Simulation summary

Pt3SSe5 in Cm, sheet, 1 layer; rev-vdW-DF2 (remark: doubtful); VBM depth below vacuum: 5.97 eV
SnSb2Te4 in R-3m, ultrathin sheet, 2 layers; HSEsol; VBM depth below vacuum: 4.95 eV
TiZrSr2O6 in I4/m; PBE; calculated bandgap: 2.64 eV
ZnMg2O3 in P-3m1, lithium at the zinc position, 1 in 9; r²SCAN; a-axis lattice constant: 2.983 Å; c: 7.305 Å; average bond length at the dopant site (6 nearest neighbors): 2.160 Å; ΔV_atom/V_atom: -0.554 %
Bi2GaIn (11-20) in R-3m, 4.3 Å film; PBE (remark: doubtful); D(E) averaged from about 0.2 eV below to about 0.2 eV above EF: 0.430 states/eV per atom
AgCd7 in Fm-3m; PET-OMat-S (machine-learned potential); K0: 47 GPa
ZrVNi4 in C2/m, (100) surface, 11.7 Å film; PET-OMat-S (machine-learned potential); surface energy γ: 2.05 J/m²
W, (001) surface slab, about 8 Å thick, with In for the outermost W; RPBE; calculated bandgap: 0.00 eV
K12C2TeSe in P2/m; PBEsol; average distance between Te and its 6 nearest neighbours: 3.420 Å
MnMg4O5 in R-3m, neutral oxygen monovacancy (site 2 of 3), 40-atom cell, from the pure elements; LDA (remark: doubtful: it includes the strain energy of another functional's geometry); E_f: 6.01 eV
CaSi4 in Fmmm; MACE-MPA-0 (machine-learned potential) (remark: doubtful); V/N: 18.4 Å³ per atom
half-Heusler NiScSb (110) in F-43m, 19.2 Å film; PBE0; calculated smallest valence-to-conduction band gap at the same k-point: 1.210 eV